Calculated properties

crystal & symmetry & method & result \\
\hline
Hf$_3$RhPd$_2$Al$_3$ & P-62m & r2SCAN & number of electrons in occupied 3p states per Al atom 2.3; occupied Al 3p band center relative to the Fermi level -3.25 eV \\
LaY$_6$Ni$_3$ & Cmc2$_1$ & r2SCAN & number of electrons in occupied 5d states per La atom 2.6; occupied La 5d band center relative to the Fermi level -1.61 eV; number of electrons in occupied 4f states per La atom 0.2; occupied La 4f band center relative to the Fermi level -1.45 eV; number of electrons in occupied 4d states per Y atom 2.1; occupied Y 4d band center relative to the Fermi level -1.52 eV \\
Co$_2$NiZn$_8$ & Immm & r2SCAN & number of electrons in occupied 3d states per Co atom 8.0; occupied Co 3d band center relative to the Fermi level -2.50 eV; number of electrons in occupied 3d states per Ni atom 9.1; occupied Ni 3d band center relative to the Fermi level -1.93 eV; number of electrons in occupied 3d states per Zn atom 10; occupied Zn 3d band center relative to the Fermi level -7.75 eV \\
C6H4N2O2S & P21/c & r2SCAN+rVV10 & number of electrons in occupied 2p states per N atom 3.3; band center ε_2p − E$_{VBM}$ of occupied N states -5.97 eV; number of electrons in occupied 3p states per S atom 4.3; band center ε_3p − E$_{VBM}$ of occupied S states -1.91 eV \\
Sr$_2$BiNiO$_6$ & P2$_1$/c & r2SCAN+U & number of electrons in occupied 2p states per O atom 5.1; occupied O 2p band center relative to the Fermi level -2.27 eV \\
LaAuAl & Imm2 & r2SCAN & number of electrons in occupied 5d states per La atom 2.2; occupied La 5d band center relative to the Fermi level -2.45 eV; number of electrons in occupied 4f states per La atom 0.2; occupied La 4f band center relative to the Fermi level -1.81 eV; number of electrons in occupied 5d states per Au atom 9.5; occupied Au 5d band center relative to the Fermi level -5.04 eV \\
CaHAsO4·2H2O & Cc & r2SCAN+rVV10 & number of electrons in occupied 1s states per H atom 0.4; band center ε_1s − E$_{VBM}$ of occupied H states -6.17 eV; number of electrons in occupied 4s states per As atom 0.5; band center ε_4s − E$_{VBM}$ of occupied As states -7.97 eV; number of electrons in occupied 4p states per As atom 1.2; band center ε_4p − E$_{VBM}$ of occupied As states -4.09 eV \\
Rb$_2$AmO$_4$ & I4/mmm & r2SCAN & number of electrons in occupied 2p states per O atom 4.7; band center ε_2p − E$_{VBM}$ of occupied O states -2.63 eV \\
BaSr$_2$BiO$_6$ & P2$_1$/c & r2SCAN & number of electrons in occupied 5p states per Ba atom 5.9; occupied Ba 5p band center relative to the Fermi level -10.32 eV; number of electrons in occupied 6s states per Bi atom 1.0; occupied Bi 6s band center relative to the Fermi level -7.79 eV; number of electrons in occupied 6p states per Bi atom 1.1; occupied Bi 6p band center relative to the Fermi level -3.23 eV \\
Fe$_2$CoPt$_9$ & P4/mmm & r2SCAN & number of electrons in occupied 3d states per Fe atom 6.4; occupied Fe 3d band center relative to the Fermi level -4.14 eV; number of electrons in occupied 3d states per Co atom 7.5; occupied Co 3d band center relative to the Fermi level -2.87 eV; number of electrons in occupied 5d states per Pt atom 9.0; occupied Pt 5d band center relative to the Fermi level -3.65 eV \\
LaZn$_2$AlGe & P4/nmm & r2SCAN & number of electrons in occupied 5d states per La atom 2.4; occupied La 5d band center relative to the Fermi level -2.85 eV; number of electrons in occupied 4f states per La atom 0.2; occupied La 4f band center relative to the Fermi level -1.91 eV; number of electrons in occupied 3d states per Zn atom 9.9; occupied Zn 3d band center relative to the Fermi level -8.12 eV \\
TiVWAl & F-43m & r2SCAN & number of electrons in occupied 3p states per Al atom 2.6; occupied Al 3p band center relative to the Fermi level -3.00 eV \\
EuPdGe & P2$_1$/c & r2SCAN & number of electrons in occupied 4s states per Ge atom 1.3; occupied Ge 4s band center relative to the Fermi level -8.85 eV; number of electrons in occupied 4p states per Ge atom 2.8; occupied Ge 4p band center relative to the Fermi level -2.78 eV \\
NpH3CPO5 & P-1 & r2SCAN+rVV10 & number of electrons in occupied 6d states per Np atom 1.6; band center ε_6d − E$_{VBM}$ of occupied Np states -4.11 eV; number of electrons in occupied 5f states per Np atom 3.7; band center ε_5f − E$_{VBM}$ of occupied Np states -1.84 eV; number of electrons in occupied 1s states per H atom 0.6; band center ε_1s − E$_{VBM}$ of occupied H states -4.42 eV \\
LiPbLuSe3 & C2/m & r2SCAN & number of electrons in occupied 4p states per Se atom 4.8; band center ε_4p − E$_{VBM}$ of occupied Se states -2.07 eV \\
ZnTiSb$_2$O$_6$ & Pm & r2SCAN & number of electrons in occupied 5p states per Sb atom 1.5; band center ε_5p − E$_{VBM}$ of occupied Sb states -3.43 eV; number of electrons in occupied 2p states per O atom 5.0; band center ε_2p − E$_{VBM}$ of occupied O states -2.98 eV \\
CsLiCdP2O7 & Pmc21 & r2SCAN & number of electrons in occupied 2p states per O atom 5.1; band center ε_2p − E$_{VBM}$ of occupied O states -2.58 eV \\
La$_2$Rh$_4$InGe$_3$ & P-4m2 & r2SCAN & number of electrons in occupied 4p states per Ge atom 2.7; occupied Ge 4p band center relative to the Fermi level -3.39 eV \\
Y$_{12}$Cu$_6$Ga & Im-3 & r2SCAN & number of electrons in occupied 4p states per Ga atom 2.8; occupied Ga 4p band center relative to the Fermi level -1.55 eV \\
K3PuV2O8 & C2/m & r2SCAN+U & number of electrons in occupied 3p states per K atom 6.0; band center ε_3p − E$_{VBM}$ of occupied K states -13.89 eV; number of electrons in occupied 6d states per Pu atom 1.1; band center ε_6d − E$_{VBM}$ of occupied Pu states -4.94 eV; number of electrons in occupied 5f states per Pu atom 5.2; band center ε_5f − E$_{VBM}$ of occupied Pu states -0.64 eV \\
RuPdAs & F-43m & r2SCAN & number of electrons in occupied 4p states per As atom 3.4; occupied As 4p band center relative to the Fermi level -5.22 eV \\
strontium magnesium tantalate & P-3m1 & r2SCAN & number of electrons in occupied 5d states per Ta atom 2.4; band center ε_5d − E$_{VBM}$ of occupied Ta states -3.65 eV; number of electrons in occupied 2p states per O atom 5.1; band center ε_2p − E$_{VBM}$ of occupied O states -2.11 eV \\
FrK2Ag3P2 & R-3m & r2SCAN+rVV10 & number of electrons in occupied 3p states per K atom 6.0; band center ε_3p − E$_{VBM}$ of occupied K states -14.53 eV; number of electrons in occupied 4d states per Ag atom 9.8; band center ε_4d − E$_{VBM}$ of occupied Ag states -4.20 eV; number of electrons in occupied 3p states per P atom 4.4; band center ε_3p − E$_{VBM}$ of occupied P states -1.56 eV \\
Y$_5$InAl$_2$ & I4/mcm & r2SCAN & number of electrons in occupied 4d states per Y atom 1.9; occupied Y 4d band center relative to the Fermi level -1.38 eV; number of electrons in occupied 5s states per In atom 1.2; occupied In 5s band center relative to the Fermi level -5.57 eV; number of electrons in occupied 5p states per In atom 2.8; occupied In 5p band center relative to the Fermi level -1.42 eV \\